First-principles data

Within CCSD(T)//ωB97X-D3(BJ), the gas-phase protolysis Al(CH3)2Cl + CH3CH2OH → Al(CH3CH2O)(CH3)2 + HCl is found to have a ΔH_rxn at 298 K of 25.7 kJ/mol. the gas-phase formation of W(CH3S)Cl5 and HCl from WCl6 and CH3SH by protonolysis was studied in PW6B95-D3(BJ)//ωB97X-D3(BJ) (remark: the same calculation in ωB97M-V missed its lab check on transition metals' reaction enthalpies), where its ΔH_rxn at 298 K equals -1.3 kJ/mol. the gas-phase silylation AlF3 + Si2Cl6 → Al(SiCl3)F2 + SiCl3F was studied in PBE0-D3(BJ)//ωB97X-D3(BJ) (remark: not checked against measurements), where its ΔH_rxn at 298 K equals 29.8 kJ/mol. Within ωB97M-V//ωB97X-D3(BJ), the gas-phase ligand exchange B(CH3)3 + Si(CH3)3(N(CH3)2) → B(CH3)2(N(CH3)2) + Si(CH3)4 (remark: not checked against measurements) is found to have a ΔH_rxn at 298 K of -72.2 kJ/mol, a Δ_rG(100 °C, 1 bar) of -64.0 kJ/mol, a Δ_rG(200 °C, 1 bar) of -62.8 kJ/mol, a Δ_rG(300 °C, 1 bar) of -61.7 kJ/mol and a Δ_rG(400 °C, 1 bar) of -60.8 kJ/mol. Within PW6B95-D3(BJ)//ωB97X-D3(BJ), the gas-phase insertion MoO2Br2 + SiHCl → MoO2(SiHBrCl)Br (remark: the same calculation in ωB97M-V missed its lab check on transition metals' reaction enthalpies; a species has a lower, rearranged form) is found to have a ΔH_rxn at 298 K of -161.3 kJ/mol. the gas-phase oxidative addition Pt(CH3)2 + PH3 → PtH(CH3)2(PH2) was studied in ωB97M-V//ωB97X-D3(BJ) (remark: this method missed its lab check on transition metals' reaction enthalpies; a species has a lower, rearranged form; strong spin-orbit coupling is left out; a species is a high-lying triplet, not what would really form), where its ΔH_rxn at 298 K equals 71.8 kJ/mol, its Δ_rG(100 °C, 1 bar) equals 119.0 kJ/mol, its Δ_rG(200 °C, 1 bar) equals 131.5 kJ/mol, its Δ_rG(300 °C, 1 bar) equals 143.7 kJ/mol and its Δ_rG(400 °C, 1 bar) equals 155.6 kJ/mol. the gas-phase reaction CH2CNCCH → CH2CN + CHC was studied in rev-vdW-DF2//PBE0-D3(BJ) (remark: not checked against measurements), where its enthalpy of reaction at 298 K equals 385.9 kJ/mol. the gas-phase ligand-exchange reaction RuCl4 + SiH(CH3)3 → RuHCl3 + SiCl(CH3)3 was studied in PW6B95-D3(BJ)//ωB97X-D3(BJ) (remark: not checked against measurements; a ground state's spin is unsure), where its ΔH_rxn at 298 K equals -90.1 kJ/mol. the bimolecular gas-phase insertion step GeH2 + RhCl(CO)2 → Rh(GeH2Cl)(CO)2 was studied in CCSD(T)//ωB97X-D3(BJ) (remark: the same calculation in ωB97M-V missed its lab check on transition metals' reaction enthalpies; the bond is only partly broken in the product), where its ΔH_rxn at 298 K equals -253.3 kJ/mol. the gas-phase ligand-exchange reaction CuI + BCl3 → CuCl + BCl2I was studied in CCSD(T)//ωB97X-D3(BJ) (remark: not checked against measurements), where its ΔH_rxn at 298 K equals 65.9 kJ/mol. the gas-phase oxidative addition of CH4 to NiCl2 to form NiH(CH3)Cl2 was studied in PBE0-D3(BJ)//ωB97X-D3(BJ) (ωB97X-V for some structures) (remark: the same calculation in ωB97M-V missed its lab check on transition metals' reaction enthalpies; a species has a lower, rearranged form), where its ΔH_rxn at 298 K equals 176.5 kJ/mol. Within ωB97M-V//ωB97X-D3(BJ), the gas-phase abstraction reaction between Rh(Me-amd)(CO)2 and CH3 producing Rh(CH3NC(CH3)NCH2)(CO)2 plus CH4 (Me-amd: N,N'-dimethylacetamidinate) (remark: this method missed its lab check on transition metals' reaction enthalpies) is found to have a ΔH_rxn at 298 K of -81.8 kJ/mol, a Δ_rG(100 °C, 1 bar) of -76.2 kJ/mol, a Δ_rG(200 °C, 1 bar) of -74.9 kJ/mol, a Δ_rG(300 °C, 1 bar) of -73.5 kJ/mol and a Δ_rG(400 °C, 1 bar) of -72.1 kJ/mol. Within PBE0-D3(BJ)//ωB97X-D3(BJ), the gas-phase silylation reaction VCl4 + SiH2Cl2 → V(SiHCl2)Cl3 + HCl (remark: not checked against measurements) is found to have a ΔH_rxn at 298 K of 98.3 kJ/mol. Within ωB97M-V//ωB97X-D3(BJ), the gas-phase protonolysis Zr(N(CH3)2)4 + HI → Zr(N(CH3)2)3I + HN(CH3)2 (remark: this method missed its lab check on transition metals' reaction enthalpies) is found to have a ΔH_rxn at 298 K of -115.6 kJ/mol, a Δ_rG(100 °C, 1 bar) of -119.3 kJ/mol, a Δ_rG(200 °C, 1 bar) of -120.9 kJ/mol, a Δ_rG(300 °C, 1 bar) of -122.4 kJ/mol and a Δ_rG(400 °C, 1 bar) of -123.9 kJ/mol. Within PBE0-D3(BJ)//ωB97X-D3(BJ), the gas-phase ligand exchange Co(CH2CHCH2)(CO)3 + AlI3 → CoI(CO)3 + Al(CH2CHCH2)I2 (remark: not checked against measurements) is found to have a ΔH_rxn at 298 K of 32.1 kJ/mol. Within ωB97M-V//ωB97X-D3(BJ), the gas-phase ligand-exchange reaction NiCl2 + In(CH3)3 → Ni(CH3)Cl + In(CH3)2Cl (remark: not checked against measurements) is found to have a ΔH_rxn at 298 K of -4.4 kJ/mol, a Δ_rG(100 °C, 1 bar) of -10.4 kJ/mol, a Δ_rG(200 °C, 1 bar) of -12.3 kJ/mol, a Δ_rG(300 °C, 1 bar) of -14.2 kJ/mol and a Δ_rG(400 °C, 1 bar) of -16.1 kJ/mol. the gas-phase addition RuO4 + SiCl(CH3)3 → RuO3(Si(CH3)3(O))Cl was studied in r2SCAN-D4//ωB97X-D3(BJ) (remark: not checked against measurements; a species has a lower, rearranged form; a ground state's spin is unsure), where its ΔH_rxn at 298 K equals 72.2 kJ/mol. the gas-phase protolysis Hf(NH2)3F + NH3 → Hf(NH2)4 + HF was studied in CCSD(T)//ωB97X-D3(BJ) (remark: the same calculation in ωB97M-V missed its lab check on transition metals' reaction enthalpies), where its ΔH_rxn at 298 K equals 117.4 kJ/mol. the gas-phase abstraction Pt(CH3)2(cod) + O → Pt(cyclo[CH2CH2CHCHCH2CHCHCH])(CH3)2 + OH (cod: 1,5-cyclooctadiene) was studied in r2SCAN-D4//ωB97X-D3(BJ) (remark: the same calculation in ωB97M-V missed its lab check on transition metals' reaction enthalpies), where its ΔH_rxn at 298 K equals -84.2 kJ/mol. the gas-phase ligand exchange Hf(N(CH3)2)4 + AlH(CH3)2 → HfH(N(CH3)2)3 + Al(N(CH3)2)(CH3)2 was studied in r2SCAN-D4//ωB97X-D3(BJ) (remark: not checked against measurements), where its ΔH_rxn at 298 K equals -3.6 kJ/mol. Within ωB97M-V//ωB97X-D3(BJ), the gas-phase formation of GeH3Cl and HCl from GeH2Cl2 and H2 by protonolysis is found to have a ΔH_rxn at 298 K of 57.0 kJ/mol, a Δ_rG(100 °C, 1 bar) of 49.7 kJ/mol, a Δ_rG(200 °C, 1 bar) of 48.1 kJ/mol, a Δ_rG(300 °C, 1 bar) of 46.7 kJ/mol and a Δ_rG(400 °C, 1 bar) of 45.4 kJ/mol. Within ωB97M-V//ωB97X-D3(BJ), the gas-phase insertion Pt(CH3)2(cod) + SiHCl → Pt(SiHClCH3)(CH3)(cod) (cod: 1,5-cyclooctadiene) (remark: this method missed its lab check on transition metals' reaction enthalpies) is found to have a ΔH_rxn at 298 K of -302.7 kJ/mol, a Δ_rG(100 °C, 1 bar) of -238.6 kJ/mol, a Δ_rG(200 °C, 1 bar) of -220.7 kJ/mol, a Δ_rG(300 °C, 1 bar) of -202.8 kJ/mol and a Δ_rG(400 °C, 1 bar) of -185.1 kJ/mol. Within PW6B95-D3(BJ)//ωB97X-D3(BJ), the gas-phase oxidative addition of CH3OH to Ir(CH2CHCH2)(CO)2 to form IrH(CH2CHCH2)(CH3O)(CO)2 (remark: the same calculation in ωB97M-V missed its lab check on transition metals' reaction enthalpies) is found to have a ΔH_rxn at 298 K of 29.8 kJ/mol. Within PBE0-D3(BJ)//ωB97X-D3(BJ), the gas-phase ligand exchange SiH(CH2CH3)2(CH3) + Zn(C2H5)2 → SiH(CH2CH3)3 + Zn(C2H5)(CH3) (remark: not checked against measurements) is found to have a ΔH_rxn at 298 K of -9.3 kJ/mol.